| Compound | Case | Theory | Remark | ²⁹Si isotropic hyperfine coupling constant [MHz] | b(²⁹Si) (A∥ = a + 2b) [MHz] |
|---|---|---|---|---|---|
| diamond cubic Si | carbon substitutional neighboring a chromium interstitial defect (C_Si–Cr_i), charge 0, spin 2, about Cs symmetry, nucleus: Si with 1 C at 1.91 Å and 3 Si at 2.37 to 2.42 Å, 3.8 Å from the atom with the most spin | PBEsol on HSE06 geometries | the isotropic part lacks core polarization | -10.9 | -0.70 |